Q: What does r2SCAN+rVV10 give for In/Nb co-substituted ZrO<sub>2</sub> (monoclinic, P21/c) with cation fractions of 6.25% and 6.25%, respectively (0 GPa, Zr<sub>28</sub>In<sub>2</sub>Nb<sub>2</sub>O<sub>64</sub> quasirandom supercell, single configuration)?
A: The average QTAIM atomic charge of In is 2.04 e, the average QTAIM atomic charge of Zr is 2.68 e, the average QTAIM atomic charge of Nb is 2.88 e and the average QTAIM atomic charge of O is -1.33 e.

Q: What does r2SCAN+rVV10 give for HfO<sub>2</sub> in the orthorhombic Pbcn structure with 6.25% In and 6.25% Nb substitution on the cation sublattice (0 GPa, Hf<sub>28</sub>In<sub>2</sub>Nb<sub>2</sub>O<sub>64</sub> quasirandom supercell, single configuration)?
A: The average QTAIM atomic charge of In is 2.04 e, the average QTAIM atomic charge of Hf is 2.74 e, the average QTAIM atomic charge of Nb is 2.90 e and the average QTAIM atomic charge of O is -1.35 e.

Task: estimate the r2SCAN+rVV10 result for P21/c HfO<sub>2</sub> with 6.25% of the cations replaced by In, charge-balanced by O vacancies at 1.56% site concentration (coherent with the (001) plane of the polar phase at 0% biaxial strain, in its own most stable orientation, one SQS supercell (Hf<sub>30</sub>In<sub>2</sub>O<sub>63</sub>)).
Answer: average QTAIM atomic charge of In 2.00 e, average QTAIM atomic charge of Hf 2.72 e and average QTAIM atomic charge of O -1.36 e

Task: estimate the r2SCAN result for a random zinc-blende Ga0.5In0.5Sb alloy.
Answer: mean q<sub>Bader</sub>(In) 0.52 e, mean q<sub>Bader</sub>(Ga) 0.39 e and mean q<sub>Bader</sub>(Sb) -0.46 e

Task: estimate the r2SCAN result for a random zinc-blende In0.75Ga0.25P alloy.
Answer: mean q<sub>Bader</sub>(In) 0.97 e, mean q<sub>Bader</sub>(Ga) 0.93 e and mean q<sub>Bader</sub>(P) -0.96 e

Q: What does r2SCAN+rVV10 give for P21/c ZrO<sub>2</sub> with 12.5% of the cations replaced by In, charge-balanced by O vacancies at 3.12% site concentration (0 GPa, Zr<sub>28</sub>In<sub>4</sub>O<sub>62</sub> quasirandom supercell, single configuration)?
A: The average QTAIM atomic charge of In is 2.01 e, the average QTAIM atomic charge of Zr is 2.68 e and the average QTAIM atomic charge of O is -1.34 e.

Q: What does r2SCAN give for amorphous InGaZnO4 of low density (5.24 g/cm³) (remark: a learned potential made the glass)?
A: The mean atomic charge of In from Bader analysis is 1.93 e, the mean atomic charge of Ga from Bader analysis is 1.94 e, the mean atomic charge of Zn from Bader analysis is 1.31 e and the mean atomic charge of O from Bader analysis is -1.30 e.

Q: What does r2SCAN+rVV10 give for In/Ta co-doped tetragonal ZrO<sub>2</sub> (P42/nmc) with 3.12% In and 3.12% Ta on the cation sites (0 GPa, Zr<sub>30</sub>InTaO<sub>64</sub> quasirandom supercell, single configuration)?
A: The average QTAIM atomic charge of In is 2.03 e, the average QTAIM atomic charge of Zr is 2.70 e, the average QTAIM atomic charge of Ta is 3.01 e and the average QTAIM atomic charge of O is -1.34 e.

Q: What does r2SCAN+rVV10 give for monoclinic (P21/c) Hf0.5Zr0.5O2 with In on 6.25% of the cation sites and Ta on 6.25% of the cation sites (stress-free, one quasi-random Hf14Zr14In2Ta2O64 cell)?
A: The average QTAIM atomic charge of In is 2.04 e, the average QTAIM atomic charge of Hf is 2.72 e, the average QTAIM atomic charge of Zr is 2.69 e, the average QTAIM atomic charge of Ta is 3.04 e and the average QTAIM atomic charge of O is -1.34 e.

Q: What does r2SCAN+rVV10 give for monoclinic (P21/c) ZrO2 with In on 6.25% of the cation sites and compensating vacancies on 1.56% of the O sites (clamped to the polar phase's (111) plane at +2% biaxial strain, in its own lowest orientation, one quasi-random Zr30In2O63 cell)?
A: The average QTAIM atomic charge of In is 1.99 e, the average QTAIM atomic charge of Zr is 2.68 e and the average QTAIM atomic charge of O is -1.34 e.

Q: What does r2SCAN give for amorphous indium zinc oxide with In:Zn = 5:1 (remark: a learned potential made the glass)?
A: The mean atomic charge of In from Bader analysis is 1.92 e, the mean atomic charge of Zn from Bader analysis is 1.30 e and the mean atomic charge of O from Bader analysis is -1.28 e.

Task: estimate the r2SCAN result for amorphous indium hafnium zinc oxide with In:Hf:Zn = 3:1:2 (remark: a learned potential made the glass; not checked against measurements).
Answer: mean atomic charge of In from Bader analysis 1.93 e, mean atomic charge of Hf from Bader analysis 2.69 e, mean atomic charge of Zn from Bader analysis 1.31 e and mean atomic charge of O from Bader analysis -1.31 e